According to r²SCAN, the Σ27 (115)[1-10] symmetric tilt grain boundary in L12 Al3Sc (remark: not checked against measurements) has a grain boundary formation energy of 0.957 J/m^2 and an areal excess volume of 0.37 Å.

According to HSE06 on r2SCAN geometries, interstitial Zn in amorphous MgAl₂O₄ (charge: +2, configurational average over supercells) (remark: not checked against measurements; a learned potential made the glass; a lower path may be missing) has a barrier for 10 Å migration out of its deepest site of 1.93 eV.

At the r²SCAN level, a Ga atom (neighbours O at 1.83, 1.83 and 1.88 Å; nearest metal Ga at 3.14 Å; 1.73 Å from the defect) with the most spin in its sphere at an O vacancy (charge +1; the missing O was bonded to 2 Ga and 2 Zn; nearest metals Ga at 1.7 Å, Zn at 2.1 Å, Zn at 2.3 Å, Ga at 2.6 Å and Zn at 3.5 Å) in low-density a-InGaZnO₄ (ρ = 5.24 g/cm³) (remark: a learned potential made the glass; the structure isn't a minimum in HSE06; this form is never the stable one in HSE06) shows an integrated s spin density within the atom's PAW sphere of 0.096 electrons, a p-orbital spin population in the atom's PAW sphere of 0.102 electrons and a nd↑ − nd↓ in the atom's PAW sphere of 0.008 electrons.

According to r²SCAN, O at the asymmetric 35.4° grain boundary (1 -4 1)/(-11 -4 5) (Σ27) in fcc Cu (lowest arrangement found, 2.46 solute atoms per nm²) (remark: not checked against measurements; the solute changed the boundary's structure; includes a gain of the host's own) has an average segregation energy per solute atom (reference: most stable site in bulk Cu, negative if bound) of -1.36 eV.

According to r2SCAN+rVV10, a shorted capacitor of tetragonal (P4mm) KNbO3 (001) between SrO-ended SrVO3(001) electrodes (17 cation planes thick, ending in NbO2, cubic perovskite SrVO3 strained to fit the film, abrupt single-domain model) (remark: not checked against measurements; sensitive to the k-mesh; carriers spilled into the film in r2SCAN+rVV10, so barriers and fields reflect a pinned band edge, not the interface) has an internal electric field along the film normal (positive along the polarization) of -0.3 MV/cm.

According to r²SCAN, substitutional Sn on the Al site (SnAl) in w-aluminum nitride (charge state +1) has a N Bader charge averaged over 3 atoms located 2.0 Å from the center of the defect of -2.12 e, a Bader partial charge q on one nitrogen atom lying 2.1 Å from the defect center of -2.13 e, a Bader partial charge q on one nitrogen atom lying 3.0 Å from the defect center of -2.39 e, an Al Bader charge averaged over 3 atoms located 3.1 Å from the center of the defect of 2.40 e and an Al Bader charge averaged over 7 atoms located 3.2 Å from the center of the defect of 2.40 e.

At the r2SCAN on r2SCAN+rVV10 geometries level, the reaction P=O + HF → P(F)-OH of one molecule with one P=O bond in phosphosilicate glass (PSG) with P:Si = 1:8 (Si₃₂P₄O₇₄ model) (at one 1.46 Å bond picked as typical, with the attacked P bonded to 4 O, and the double bond's O to 1 P) (remark: barely checked against measurements; the glass is a bond-switching model; probably about 0.2 eV too low, to judge by coupled cluster on molecules) shows a transition-state energy relative to the gas-phase molecule and pristine glass of 0.68 eV and a ΔE‡ relative to the molecule's lowest minimum beside the bond of 1.17 eV.

At the r2SCAN on PBEsol geometries level, B randomly substituted for C in cubic tantalum carbide in Fm3̄m, No. 225 (c = 2.9/100 per lattice site, or 6% relative to C sites only) shows an electronic density of states at the Fermi energy, N(EF) of 0.29 states/(eV atom).

At the CCSD(T)//ωB97X-D3(BJ) level, the gas-phase dissociation ZrCl3(OMe) → ZrCl3 + OCH3 (remark: not checked against measurements) shows a BDE(0 K) of 5.12 eV.

At the HSE06 level, Ni on Al's site in AlSb in F-43m (remark: this method missed its lab check) shows a max. stable charge state q of 0.00 e and a q_min (lowest stable charge state) of -2 e.

At the r2SCAN-D4//ωB97X-D3(BJ) level, the reaction Si(OH)₂(g) + e⁻ → Si(OH)(g) + OH⁻(g) (remark: not checked against measurements) shows a 0 K thermochemical limit for the reaction of 3.60 eV.

At the HSE06 on r2SCAN+rVV10 geometries level, a free-standing (101) film of 8 cation layers cut from polar orthorhombic (Pca21) HfO2 (polar axis c, with 1 × (O replaced by NH) on each face per 36 Å² cell) (remark: not checked against measurements; includes the effect of the field from its faces' net charge; it may have no barrier to the lower form; only metastable) shows a slab excess energy over the bulk crystal and isolated NH₃ and H₂O at 0 K, divided by the combined area of both faces of 2.309 J/m^2, an excess energy over the bulk monoclinic (P21/c) polymorph and free NH₃ and H₂O molecules at 0 K of 728.0 meV per cation and an energy of reaction of the bare film with NH₃ to release H₂O, per O replaced by NH (exothermic if negative) of 0.876 eV.

According to HISS, the Si-vacancy pair (SiN–VN) in beta-silicon nitride (first N site 3-coordinate by Si, mean 1.74 Å, second N site 3-coordinate by Si, mean 1.74 Å, spin-only moments 0 μB (charge 0) and 1 μB (charge -1), charge 0 in a higher-lying local minimum) (remark: one charge is never the lowest (negative U); such barriers missed their lab check, and real ones can be far lower) has a classical electron-capture energy barrier from the crossing of the configuration-coordinate curves, initial charge 0 of 1.97 eV, a nonradiative electron capture barrier in the Marcus approximation, charge state 0 before capture of 1.76 eV and a nonradiative hole capture barrier in the Marcus approximation, charge state -1 before capture of 2.19 eV.

At the B2GP-PLYP-D3(BJ)//ωB97X-D3(BJ) level, dissociative ionization of gaseous Ni(CO)₂ by electron impact to give Ni(CO) + CO⁺ + 2 e⁻ (remark: not checked against measurements) shows a 0 K thermochemical limit for the reaction of 16.10 eV.

According to PBE0-D3(BJ)//ωB97X-D3(BJ), the gas-phase dissociative electron attachment e⁻ + GeMe3(CH2tBu) → GeMe2(CH2tBu)⁻ + CH3 (remark: not checked against measurements) has a 0 K thermochemical limit for the reaction of 2.07 eV.

At the HSE06 on r2SCAN geometries level, an O vacancy (charge +1; the missing O was bonded to 1 In and 2 Ga; nearest metals Ga at 1.9 Å, Ga at 2.0 Å, In at 2.5 Å, In at 2.9 Å and Ga at 3.2 Å) in amorphous In-Ga oxide (In:Ga = 1:1) (remark: not checked against measurements; a learned potential made the glass; it may ionize in a larger cell; this form is never the stable one in HSE06) shows an rms EPR linewidth ΔB_rms (whole pattern, In, Ga and H hyperfine structure) of 59.9 mT, a standard deviation of the full EPR spectrum due to In, Ga and H hyperfine splittings excluding the largest-contributing nucleus of 24.4 mT and a normalized participation ratio of the spin density (~180-atom cell) of 0.043.

At the PBEsol (partly with r2SCAN force constants) + T-matrix and Boltzmann transport level, a substitutional Y atom (YC) in cubic carbon in Fd3̄m, No. 227 (-1 charge state, 1 × 10²⁰ defects per cm³, excluding phonon scattering by free carriers) (remark: the same calculation in r2SCAN missed its lab check on dopants that give free carriers; from a small supercell, whose images affect the defect strongly) shows a relative reduction in κph (300 K) of 83 % and an increase in thermal resistivity at 300 K of 2.2 m K/kW.

At the HSE06 + Boltzmann transport with a constant relaxation time level, antiperovskite Ti₃InC in Pm3̄m, No. 221 (r2SCAN-optimized geometry) (remark: the same calculation in r2SCAN missed its lab check on Hall coefficients for a constant mean free path) shows an ordinary low-field Hall coefficient RH at 295 K (negative for electrons) of 2.13 ×10⁻¹⁰ m³/C.

At the HSE06 on r2SCAN+rVV10 geometries level, ilmenite-type AgTaO3 (stress-free, space group P-1) (remark: not checked against measurements; the ilmenite-type cell's phonons weren't tested) shows a theoretical bandgap of 4.06 eV.

At the LAK with a full core hole on r2SCAN geometries level, an O atom (neighbours Zn at 1.97 Å (which has 4 O), Zn at 2.00 Å (4 O), Zn at 2.05 Å (4 O), Zn at 2.16 Å (4 O); 1.97 Å from the defect) at an O vacancy (charge +2; the missing O was bonded to 2 In and 2 Zn; nearest metals Zn at 1.8 Å, Zn at 2.4 Å, In at 2.6 Å, Zn at 2.6 Å and In at 2.7 Å) in In-Zn-O in the amorphous phase (In:Zn at. ratio 1:3) (convolved with a 1 eV broadening function, energies calibrated on the observed peak of ZnO) (remark: not checked against measurements; a learned potential made the glass) shows an O K-edge absorption cross section at the 1st of 4 peaks of 1.02 Mb, an O K-edge XAS peak cross-section (peak 2 of 4) of 0.79 Mb, an absolute height of the 3rd of 4 oxygen K-edge absorption peaks of 0.50 Mb and an O K-edge XAS peak cross-section (peak 4 of 4) of 0.46 Mb.

At the harmonic transition-state theory on rev-vdW-DF2 level, cyclo[CH₂CH₂CH₂CH₂CHCH]* ⟶ cyclo[CH₂CH₂CH₂CHCHCH]* + H* on Al₃Ti(110) with Al termination (remark: this method missed its lab check on barriers) shows a log10(kf/s⁻¹) at 200 °C of 2.5, a log10(kf/s⁻¹) at 300 °C of 4.2, a log10(kf/s⁻¹) at 400 °C of 5.4 and a log10 of the reactive sticking coefficient at 300 °C of -7.1.

According to r²SCAN, cubic gallium arsenide in F4̄3m, No. 216 (constant hydrostatic P = 4 GPa, tension ∥ [111], other σij relaxed, σ and ε referenced to the state under P alone) has an effective elastic modulus of the slowest sound wave at tensile strain ε = 15% of 19.0 GPa.

At the scalar-relativistic ωB97M-V level, an isolated pair of neutral Br and Tc atoms (lowest electronic state found, classical scattering by the repulsive part of the potential, by centre-of-mass energy) (remark: not checked against measurements) shows an elastic momentum-transfer cross section Qm at 100 eV of 4.64 Å², an elastic momentum-transfer cross section Qm at 300 eV of 2.96 Å², an elastic momentum-transfer cross section Qm at 1000 eV of 1.59 Å² and an elastic momentum-transfer cross section Qm at 3000 eV of 0.836 Å².

According to RPBE on r2SCAN+rVV10 geometries, single Bi atom on freestanding monolayer 1H-WSe₂ with one W and its six coordinating Se atoms removed (remark: the same calculation in r2SCAN+rVV10 missed its lab check; the empty opening is metastable) has an E_sheet + E_free atom − E_sheet+atom at the most stable site of 5.13 eV and a relative energy of the deepest site (zero: adatom on pristine sheet) of -5.19 eV.